Relaxed structures from a DFT study of interstitial Li at the Ga core of the perfect 60° dislocation in GaAs (F-43m)

They can include metastable forms and reference structures, such as a clean host or a free molecule. Learned potentials proposed many of the starting structures, and made any amorphous part.

The defect in the dipole's cell (As288Ga288Li, charge -2, net moment 0.8 μB), relaxed in r2SCAN:
577
Lattice="18.9511 -19.7375 -0.8986 22.6495 19.7375 0.508 0 0 16.0337" pbc="T T T"
As 24.771 -0.435 -0.223
As 23.001 -3.714 0.01
Ga 18.331 -2.88 -0.001
Ga 25.304 -2.864 0.016
Ga 23.173 -6.173 0.139
As 16.096 -3.755 0.086
As 20.647 -16.858 0.205
Ga 23.024 -16.024 0.203
As 23.189 -13.557 0.233
As 25.606 -10.271 0.228
Ga 20.92 -9.455 0.219
As 20.866 -6.996 0.161
As 27.96 -6.91 0.205
Ga 16.263 -6.195 0.223
As 30.348 -3.406 0.177
Ga 16.115 -16.042 0.26
As 16.271 -13.587 0.323
Ga 25.553 -12.762 0.251
Ga 18.572 -12.744 0.261
As 18.616 -10.289 0.264
Ga 27.953 -9.427 0.271
Ga 30.3 -5.954 0.276
Ga 14.063 -9.482 0.385
As 14.009 -7.06 0.389
Ga 11.643 -3.019 0.415
As 11.137 -0.645 0.385
As 11.781 -10.288 0.513
Ga 32.926 -2.71 0.466
Ga 9.472 -6.37 0.623
As 33.612 -0.327 0.62
Ga 35.965 0.417 0.647
As 7.159 -7.047 0.73
As 9.47 -3.987 0.745
As 40.444 -0.436 0.654
As 36.466 2.853 0.829
Ga 5.169 -2.854 0.878
Ga 1.206 0.444 1.044
Ga 32.107 3.964 1.02
Ga 34.433 7.043 0.96
As 5.71 -0.439 1.071
Ga 8.133 0.333 1.069
As 8.821 2.744 1.137
As 32.125 6.359 1.062
Ga 29.809 10.282 1.174
Ga 30.241 0.91 1.26
As 29.824 3.285 1.29
Ga 11.357 3.452 1.275
As 11.314 6.005 1.254
Ga 13.649 6.928 1.337
Ga 27.541 7.108 1.289
As 13.657 9.449 1.279
As 27.508 9.523 1.286
Ga 25.328 13.595 1.349
Ga 25.453 3.731 1.427
As 18.405 6.149 1.42
As 25.306 6.184 1.375
Ga 20.712 6.979 1.419
As 20.669 9.441 1.386
Ga 16.004 10.269 1.353
Ga 22.973 10.28 1.364
As 23.027 12.738 1.384
As 16.068 12.754 1.351
Ga 18.426 13.557 1.395
As 25.503 16.046 1.421
As 16.252 2.835 1.476
As 23.209 2.862 1.53
Ga 18.555 3.683 1.508
As 18.634 16.019 1.455
Ga 21.003 16.866 1.465
As 14.444 -0.543 1.55
Ga 16.672 0.386 1.676
As 21.349 -0.442 1.762
As 28.24 -0.309 1.802
Ga 23.605 0.419 1.753
As 19.511 -3.719 2.025
Ga 21.786 -2.882 1.985
As 26.6 -3.642 2.054
Ga 14.929 -2.929 2.074
Ga 28.931 -2.696 2.093
Ga 19.532 -16.024 2.216
Ga 22.035 -12.734 2.237
As 22.089 -10.268 2.225
Ga 24.419 -9.449 2.222
As 17.414 -7.018 2.227
As 24.385 -6.974 2.157
Ga 19.692 -6.173 2.158
Ga 26.71 -6.118 2.181
As 17.199 -16.885 2.25
As 19.705 -13.565 2.258
Ga 15.163 -12.742 2.339
As 29.117 -10.312 2.293
Ga 17.474 -9.465 2.274
As 31.474 -6.876 2.304
As 15.191 -10.304 2.372
Ga 12.867 -6.266 2.412
Ga 33.854 -6.114 2.445
As 12.747 -3.853 2.399
Ga 10.633 -9.523 2.541
As 34.019 -3.637 2.49
Ga 32.349 0.693 2.52
As 10.611 -7.124 2.6
Ga 36.45 -2.861 2.56
As 36.992 -0.436 2.662
Ga 39.36 0.416 2.669
Ga 6.073 -6.205 2.76
Ga 8.462 -3.093 2.792
Ga 35.413 3.76 2.841
As 6.16 -3.774 2.857
As 35.524 6.192 2.936
As 2.279 -0.413 3.042
As 33.135 3.016 2.961
As 9.053 -0.727 3.094
Ga 4.653 0.438 3.075
As 5.205 2.865 3.104
Ga 7.652 3.622 3.137
Ga 30.982 7.111 3.096
As 7.759 6.114 3.161
Ga 10.138 6.896 3.236
As 30.961 9.517 3.154
As 12.671 2.706 3.316
Ga 28.719 3.978 3.292
As 28.683 6.377 3.295
Ga 12.485 10.333 3.26
Ga 26.386 10.322 3.307
As 26.421 12.755 3.341
Ga 13.147 0.237 3.435
Ga 14.989 3.637 3.438
As 14.878 6.123 3.364
As 21.88 6.159 3.432
Ga 17.207 6.963 3.41
Ga 24.16 7.004 3.382
As 17.181 9.44 3.367
As 24.11 9.456 3.363
Ga 19.51 10.261 3.389
As 19.574 12.727 3.398
Ga 21.902 13.564 3.398
Ga 24.435 16.892 3.443
As 19.765 2.856 3.538
As 26.575 2.935 3.465
Ga 22.04 3.702 3.517
As 22.103 16.022 3.458
As 17.891 -0.447 3.729
Ga 20.15 0.408 3.726
Ga 27.038 0.519 3.729
As 24.813 -0.416 3.799
As 23.01 -3.704 4.017
Ga 18.33 -2.881 4.008
Ga 25.315 -2.853 4.014
Ga 23.176 -6.166 4.145
As 16.094 -3.757 4.096
As 20.644 -16.857 4.212
Ga 23.023 -16.024 4.211
As 23.187 -13.557 4.24
As 25.604 -10.272 4.235
Ga 20.921 -9.452 4.227
As 20.869 -6.992 4.169
As 27.955 -6.912 4.207
Ga 16.262 -6.197 4.231
As 30.325 -3.417 4.166
Ga 16.102 -16.043 4.261
As 16.266 -13.586 4.328
Ga 25.551 -12.762 4.259
Ga 18.569 -12.744 4.268
As 18.617 -10.287 4.272
Ga 27.95 -9.429 4.276
Ga 30.294 -5.964 4.273
Ga 14.061 -9.487 4.392
As 14.007 -7.063 4.398
Ga 11.644 -3.019 4.425
As 11.139 -0.645 4.397
As 11.779 -10.297 4.52
Ga 32.86 -2.704 4.471
Ga 9.472 -6.37 4.632
As 33.402 -0.266 4.565
Ga 35.841 0.442 4.631
As 7.16 -7.049 4.741
As 40.44 -0.438 4.66
As 9.47 -3.988 4.755
As 36.441 2.861 4.824
Ga 5.173 -2.855 4.887
Ga 32.134 3.948 4.994
Ga 34.433 7.032 4.962
As 5.717 -0.44 5.078
Ga 8.14 0.332 5.076
Ga 1.204 0.444 5.051
As 8.823 2.744 5.145
As 32.123 6.343 5.07
As 29.884 3.148 5.231
Ga 29.811 10.279 5.184
Ga 11.358 3.453 5.282
As 11.314 6.005 5.262
Ga 13.649 6.928 5.343
Ga 27.544 7.112 5.312
As 13.655 9.45 5.285
As 27.51 9.526 5.305
As 18.405 6.147 5.429
As 25.305 6.197 5.393
Ga 20.711 6.978 5.431
As 20.67 9.44 5.395
Ga 16.001 10.273 5.359
Ga 22.974 10.278 5.375
As 23.029 12.735 5.393
As 16.065 12.759 5.353
Ga 18.424 13.558 5.402
Ga 25.33 13.593 5.363
As 25.507 16.043 5.431
As 16.253 2.834 5.486
As 23.201 2.864 5.545
Ga 18.557 3.682 5.518
Ga 25.435 3.749 5.457
As 18.625 16.02 5.456
Ga 20.997 16.863 5.47
As 14.443 -0.544 5.561
Ga 16.672 0.385 5.688
As 21.354 -0.44 5.771
As 28.254 -0.351 5.783
Ga 23.61 0.422 5.757
As 19.514 -3.718 6.033
Ga 21.79 -2.88 5.993
Ga 30.247 0.909 6.039
As 26.598 -3.65 6.06
Ga 14.928 -2.93 6.083
Ga 28.945 -2.756 6.111
Ga 19.526 -16.024 6.221
Ga 22.033 -12.734 6.245
As 22.088 -10.268 6.233
Ga 24.419 -9.45 6.229
As 17.415 -7.016 6.235
As 24.385 -6.975 6.165
Ga 19.693 -6.172 6.166
Ga 26.712 -6.127 6.186
As 17.188 -16.883 6.253
As 19.702 -13.564 6.265
Ga 15.169 -12.737 6.348
As 29.117 -10.312 6.299
Ga 17.476 -9.463 6.282
As 31.473 -6.877 6.306
As 15.192 -10.301 6.381
Ga 12.866 -6.269 6.421
Ga 33.851 -6.109 6.444
As 12.747 -3.856 6.409
Ga 10.634 -9.529 6.549
As 34.013 -3.625 6.476
As 10.61 -7.129 6.608
Ga 36.445 -2.856 6.559
As 36.945 -0.422 6.628
Ga 39.336 0.42 6.655
Ga 32.56 0.713 6.692
Ga 6.073 -6.209 6.771
Ga 8.461 -3.095 6.802
As 6.16 -3.777 6.867
Ga 35.447 3.777 6.855
As 35.529 6.203 6.948
As 2.287 -0.412 7.043
As 33.159 3.07 6.98
As 9.052 -0.729 7.104
Ga 4.66 0.439 7.079
As 5.206 2.867 7.11
Ga 7.653 3.623 7.145
Ga 30.993 7.101 7.106
As 7.759 6.114 7.168
Ga 10.138 6.897 7.244
As 30.961 9.506 7.163
As 12.669 2.705 7.325
Ga 28.767 3.908 7.263
As 28.709 6.318 7.285
Ga 12.486 10.331 7.267
Ga 26.389 10.314 7.327
Ga 13.142 0.235 7.442
Ga 14.986 3.636 7.446
As 14.875 6.122 7.372
As 21.88 6.157 7.444
Ga 17.205 6.961 7.416
Ga 24.159 7.006 7.4
As 17.18 9.436 7.37
As 24.11 9.457 7.377
Ga 19.508 10.26 7.396
As 19.574 12.725 7.402
As 26.422 12.749 7.355
Ga 21.901 13.563 7.404
Ga 24.436 16.895 7.446
As 26.596 2.922 7.466
Ga 22.042 3.7 7.535
As 22.105 16.02 7.46
As 19.766 2.855 7.551
As 17.896 -0.446 7.739
Ga 20.159 0.409 7.738
Ga 27.044 0.506 7.744
As 24.821 -0.428 7.801
As 23.011 -3.706 8.025
Ga 18.332 -2.881 8.017
Ga 25.318 -2.866 8.024
As 16.096 -3.756 8.104
As 20.644 -16.856 8.215
Ga 23.023 -16.023 8.217
As 23.187 -13.557 8.247
As 25.604 -10.273 8.243
Ga 20.923 -9.452 8.236
As 20.871 -6.991 8.178
As 27.955 -6.916 8.216
Ga 16.262 -6.197 8.24
Ga 23.178 -6.168 8.154
As 30.333 -3.434 8.186
Ga 16.115 -16.037 8.275
As 16.269 -13.583 8.339
Ga 25.551 -12.763 8.266
Ga 18.572 -12.742 8.278
As 18.618 -10.286 8.281
Ga 27.95 -9.433 8.285
Ga 30.297 -5.981 8.282
Ga 14.062 -9.487 8.402
As 14.007 -7.064 8.407
Ga 11.641 -3.022 8.434
As 11.136 -0.648 8.409
As 11.779 -10.297 8.531
Ga 32.871 -2.746 8.48
Ga 9.471 -6.376 8.641
As 40.445 -0.436 8.639
As 7.159 -7.058 8.749
As 33.52 -0.325 8.654
Ga 35.93 0.446 8.664
As 9.468 -3.992 8.764
As 36.453 2.87 8.844
Ga 5.171 -2.853 8.894
Ga 1.208 0.446 9.044
Ga 32.143 3.952 9.032
Ga 34.436 7.033 8.979
As 5.716 -0.439 9.086
Ga 8.139 0.333 9.085
As 32.125 6.346 9.091
As 8.822 2.745 9.154
Ga 29.811 10.268 9.194
As 29.901 3.131 9.272
Ga 11.356 3.453 9.291
As 11.313 6.005 9.27
Ga 27.569 7.053 9.319
As 13.654 9.449 9.293
As 27.521 9.482 9.308
As 16.069 12.751 9.347
As 18.402 6.148 9.436
As 25.313 6.182 9.401
Ga 13.648 6.928 9.352
Ga 20.707 6.979 9.439
As 20.666 9.441 9.402
Ga 16.002 10.267 9.361
Ga 22.969 10.28 9.384
As 23.026 12.738 9.401
Ga 18.426 13.556 9.404
Ga 25.326 13.601 9.366
As 18.634 16.02 9.448
As 25.504 16.05 9.437
As 16.25 2.834 9.493
Ga 18.553 3.682 9.527
Ga 25.465 3.735 9.478
Ga 21.005 16.865 9.47
As 14.44 -0.546 9.567
As 23.222 2.859 9.554
Ga 16.668 0.385 9.692
As 21.371 -0.439 9.78
As 28.28 -0.35 9.803
Ga 23.635 0.418 9.776
As 19.516 -3.717 10.042
Ga 21.793 -2.881 10.003
As 26.598 -3.651 10.073
Ga 14.927 -2.932 10.09
Ga 28.942 -2.761 10.122
Ga 30.292 0.896 10.069
Ga 19.538 -16.02 10.23
As 22.091 -10.267 10.242
Ga 24.421 -9.449 10.238
As 17.416 -7.016 10.244
As 24.388 -6.974 10.175
Ga 19.694 -6.171 10.174
Ga 26.717 -6.128 10.197
As 17.206 -16.878 10.263
As 19.708 -13.561 10.273
Ga 22.038 -12.732 10.253
As 29.116 -10.314 10.309
Ga 17.476 -9.463 10.291
As 31.479 -6.883 10.316
Ga 15.17 -12.737 10.361
As 15.192 -10.301 10.391
Ga 12.864 -6.272 10.43
Ga 33.866 -6.145 10.447
As 12.746 -3.858 10.417
As 34.055 -3.673 10.458
Ga 10.631 -9.533 10.561
As 10.609 -7.132 10.618
Ga 36.482 -2.87 10.564
As 37.036 -0.441 10.63
Ga 39.398 0.422 10.657
Ga 32.656 0.724 10.708
Ga 6.071 -6.207 10.775
Ga 8.46 -3.094 10.81
As 6.158 -3.775 10.873
Ga 35.449 3.778 10.876
As 2.279 -0.409 11.047
As 33.155 3.083 11.025
As 35.528 6.203 10.964
As 9.049 -0.728 11.114
Ga 4.654 0.44 11.085
As 5.204 2.867 11.117
Ga 30.988 7.093 11.131
Ga 7.651 3.622 11.153
As 7.758 6.114 11.177
As 30.959 9.5 11.175
As 12.668 2.706 11.334
As 28.721 6.269 11.309
Ga 10.137 6.894 11.254
Ga 12.485 10.325 11.279
Ga 26.385 10.318 11.31
Ga 28.811 3.841 11.384
As 14.875 6.123 11.381
As 21.879 6.157 11.447
Ga 17.204 6.963 11.425
Ga 24.16 7 11.406
As 17.178 9.439 11.379
As 24.109 9.453 11.379
Ga 19.506 10.261 11.404
As 19.573 12.727 11.408
As 26.419 12.753 11.351
Ga 21.9 13.566 11.412
Ga 13.144 0.236 11.451
As 26.611 2.902 11.491
Ga 14.985 3.637 11.454
Ga 22.044 3.699 11.538
As 22.104 16.024 11.467
Ga 24.435 16.898 11.455
As 19.767 2.856 11.554
As 17.891 -0.448 11.741
Ga 20.151 0.407 11.736
As 24.849 -0.427 11.822
Ga 27.092 0.488 11.806
As 23.013 -3.707 12.035
Ga 18.33 -2.882 12.024
Ga 25.32 -2.866 12.042
As 16.094 -3.758 12.112
As 20.649 -16.855 12.226
Ga 23.026 -16.023 12.227
Ga 20.924 -9.451 12.245
As 20.871 -6.991 12.186
As 27.96 -6.909 12.229
Ga 16.26 -6.199 12.248
Ga 23.179 -6.169 12.164
As 30.347 -3.409 12.202
Ga 16.129 -16.033 12.285
As 16.276 -13.58 12.348
As 23.189 -13.556 12.257
Ga 25.553 -12.762 12.275
Ga 18.577 -12.74 12.287
As 18.62 -10.285 12.289
As 25.606 -10.271 12.252
Ga 27.954 -9.431 12.295
Ga 30.312 -5.993 12.3
Ga 14.056 -9.493 12.412
As 14.005 -7.068 12.415
Ga 11.642 -3.021 12.441
As 11.136 -0.646 12.414
As 11.774 -10.307 12.541
Ga 32.992 -2.807 12.479
Ga 9.47 -6.371 12.648
Li 30.943 -0.583 12.613
As 33.68 -0.393 12.601
As 40.458 -0.436 12.661
Ga 36.054 0.451 12.656
As 7.158 -7.049 12.754
As 9.468 -3.989 12.771
Ga 5.168 -2.853 12.902
As 36.47 2.882 12.86
Ga 34.421 7.018 12.996
As 5.709 -0.438 13.095
Ga 8.132 0.333 13.094
Ga 1.215 0.446 13.06
Ga 32.075 3.913 13.093
As 32.112 6.317 13.108
As 8.82 2.744 13.162
Ga 29.808 10.279 13.198
Ga 11.355 3.452 13.3
As 11.313 6.004 13.279
Ga 27.547 7.098 13.293
As 13.656 9.448 13.304
As 27.509 9.515 13.296
As 29.893 2.97 13.39
As 18.403 6.149 13.444
As 25.311 6.176 13.402
Ga 13.648 6.927 13.362
Ga 20.71 6.979 13.446
As 20.667 9.442 13.41
Ga 16.003 10.265 13.375
Ga 22.971 10.281 13.388
As 16.07 12.749 13.366
As 23.025 12.739 13.408
Ga 18.429 13.552 13.416
Ga 25.327 13.596 13.372
As 25.502 16.048 13.445
As 16.252 2.835 13.501
Ga 18.555 3.683 13.532
Ga 25.463 3.722 13.496
As 18.641 16.014 13.466
Ga 21.01 16.866 13.482
As 14.443 -0.543 13.575
As 23.213 2.86 13.556
Ga 16.672 0.386 13.7
As 21.35 -0.443 13.775
Ga 23.606 0.416 13.767
As 28.337 -0.352 13.856
As 19.512 -3.719 14.049
Ga 21.788 -2.883 14.01
As 26.587 -3.664 14.089
Ga 14.929 -2.929 14.098
Ga 19.538 -16.022 14.241
Ga 24.419 -9.453 14.247
As 24.383 -6.98 14.184
Ga 19.692 -6.173 14.182
Ga 26.71 -6.135 14.212
Ga 28.922 -2.763 14.159
As 17.208 -16.881 14.276
As 19.708 -13.564 14.283
Ga 22.037 -12.734 14.262
As 22.089 -10.27 14.251
As 29.118 -10.312 14.319
Ga 17.475 -9.464 14.299
As 17.414 -7.018 14.252
As 31.48 -6.876 14.34
Ga 15.169 -12.741 14.369
As 15.192 -10.304 14.399
Ga 12.867 -6.267 14.437
As 12.748 -3.854 14.424
Ga 33.867 -6.137 14.468
As 34.06 -3.664 14.522
Ga 10.633 -9.523 14.567
As 10.611 -7.124 14.624
Ga 36.484 -2.869 14.58
Ga 32.665 0.603 14.612
As 37.038 -0.444 14.67
Ga 39.395 0.418 14.677
Ga 6.071 -6.205 14.784
Ga 8.459 -3.093 14.818
Ga 30.275 0.841 14.781
As 6.157 -3.774 14.881
Ga 35.429 3.765 14.896
As 33.159 3.009 15.021
As 35.531 6.194 14.972
As 9.047 -0.727 15.121
As 2.277 -0.41 15.065
Ga 4.652 0.439 15.099
As 5.204 2.866 15.128
Ga 30.974 7.116 15.126
Ga 7.651 3.622 15.162
As 7.759 6.114 15.186
As 30.96 9.52 15.179
As 12.67 2.707 15.341
Ga 28.763 3.983 15.29
As 28.677 6.378 15.292
Ga 10.138 6.896 15.263
Ga 12.486 10.329 15.288
Ga 26.386 10.316 15.321
As 14.877 6.123 15.39
Ga 17.206 6.963 15.435
Ga 24.163 7.004 15.406
As 17.18 9.439 15.391
As 24.109 9.456 15.385
Ga 19.508 10.262 15.414
As 19.573 12.727 15.422
As 26.42 12.751 15.36
Ga 21.9 13.566 15.422
Ga 13.146 0.238 15.459
As 26.622 2.89 15.488
Ga 14.987 3.637 15.462
Ga 22.041 3.698 15.543
As 21.882 6.157 15.455
As 22.102 16.024 15.482
Ga 24.434 16.896 15.466
As 19.765 2.856 15.562
Ga 20.156 0.409 15.746
As 17.895 -0.446 15.751
Ga 27.014 0.432 15.782
